{"compound": "Ni2InTaO6", "space_group": "R3", "method": "r²SCAN+U", "number of electrons in occupied 5d states per Ta atom": 2.3, "Ta 5d-band center vs. VBM (occupied states) [eV]": -4.26, "number of electrons in occupied 2p states per O atom": 5.0, "O 2p-band center vs. VBM (occupied states) [eV]": -2.87}
{"compound": "LaRh6Ge3Si", "space_group": "P-6m2", "method": "r2SCAN meta-GGA", "number of electrons in occupied 4s states per Ge atom": 1.3, "occupied Ge 4s band center relative to the Fermi level [eV]": -9.28, "number of electrons in occupied 4p states per Ge atom": 2.7, "occupied Ge 4p band center relative to the Fermi level [eV]": -3.93, "number of electrons in occupied 3p states per Si atom": 2.6, "occupied Si 3p band center relative to the Fermi level [eV]": -4.63}
{"compound": "MgAg4Ga2", "space_group": "I4/mmm", "method": "r2SCAN meta-GGA", "number of electrons in occupied 4d states per Ag atom": 9.8, "occupied Ag 4d band center relative to the Fermi level [eV]": -5.46, "number of electrons in occupied 4s states per Ga atom": 1.3, "occupied Ga 4s band center relative to the Fermi level [eV]": -7.02, "number of electrons in occupied 4p states per Ga atom": 2.7, "occupied Ga 4p band center relative to the Fermi level [eV]": -3.79}
{"compound": "C11H8Fe2O7Te2", "space_group": "P-1", "method": "r²SCAN+rVV10", "number of electrons in occupied 3d states per Fe atom": 6.9, "Fe 3d-band center vs. VBM (occupied states) [eV]": -1.74, "number of electrons in occupied 1s states per H atom": 0.6, "H 1s-band center vs. VBM (occupied states) [eV]": -5.33, "number of electrons in occupied 2p states per C atom": 2.5, "C 2p-band center vs. VBM (occupied states) [eV]": -5.41}
{"compound": "Na2PdTeO6", "space_group": "P-31c", "method": "r2SCAN meta-GGA", "number of electrons in occupied 2p states per O atom": 5.0, "O 2p-band center vs. VBM (occupied states) [eV]": -2.65}
{"compound": "La8RhZn2", "space_group": "C2/m", "method": "r2SCAN meta-GGA", "number of electrons in occupied 5d states per La atom": 2.4, "occupied La 5d band center relative to the Fermi level [eV]": -1.23, "number of electrons in occupied 4f states per La atom": 0.1, "occupied La 4f band center relative to the Fermi level [eV]": -1.02, "number of electrons in occupied 4d states per Rh atom": 8.3, "occupied Rh 4d band center relative to the Fermi level [eV]": -2.53}
{"compound": "Y4C2F", "space_group": "Imma", "method": "r2SCAN meta-GGA", "number of electrons in occupied 4d states per Y atom": 1.8, "occupied Y 4d band center relative to the Fermi level [eV]": -2.43, "number of electrons in occupied 2p states per C atom": 3.4, "occupied C 2p band center relative to the Fermi level [eV]": -2.18, "number of electrons in occupied 2p states per F atom": 5.6, "occupied F 2p band center relative to the Fermi level [eV]": -8.45}
{"compound": "Y[B(OH)4](SO4)·2H2O", "space_group": "P-1", "method": "r²SCAN+rVV10", "number of electrons in occupied 4d states per Y atom": 1.1, "Y 4d-band center vs. VBM (occupied states) [eV]": -3.55, "number of electrons in occupied 1s states per H atom": 0.4, "H 1s-band center vs. VBM (occupied states) [eV]": -6.45, "number of electrons in occupied 2p states per B atom": 1.1, "B 2p-band center vs. VBM (occupied states) [eV]": -5.09}
{"compound": "C6H14N2O9", "space_group": "C2/c", "method": "r²SCAN+rVV10", "number of electrons in occupied 2p states per C atom": 2.2, "C 2p-band center vs. VBM (occupied states) [eV]": -5.58, "number of electrons in occupied 1s states per H atom": 0.5, "H 1s-band center vs. VBM (occupied states) [eV]": -6.31, "number of electrons in occupied 2p states per O atom": 4.7, "O 2p-band center vs. VBM (occupied states) [eV]": -3.42}
{"compound": "NbSe3", "space_group": "P21/m", "method": "r²SCAN+rVV10", "number of electrons in occupied 4d states per Nb atom": 4.0, "number of electrons in occupied 4p states per Se atom": 4.2, "occupied Se 4p band center relative to the Fermi level [eV]": -3.94}
{"compound": "Ag2Cl6F", "space_group": "C2/c", "method": "r²SCAN+rVV10", "number of electrons in occupied 4d states per Ag atom": 9.4, "occupied Ag 4d band center relative to the Fermi level [eV]": -3.88, "number of electrons in occupied 3p states per Cl atom": 5.2, "occupied Cl 3p band center relative to the Fermi level [eV]": -2.43, "number of electrons in occupied 2p states per F atom": 5.6, "occupied F 2p band center relative to the Fermi level [eV]": -3.82}
{"compound": "ScCuZn2", "space_group": "Cmcm", "method": "r2SCAN meta-GGA", "number of electrons in occupied 3d states per Sc atom": 2.1, "occupied Sc 3d band center relative to the Fermi level [eV]": -1.89, "number of electrons in occupied 3d states per Cu atom": 9.7, "occupied Cu 3d band center relative to the Fermi level [eV]": -3.52, "number of electrons in occupied 3d states per Zn atom": 10, "occupied Zn 3d band center relative to the Fermi level [eV]": -7.41}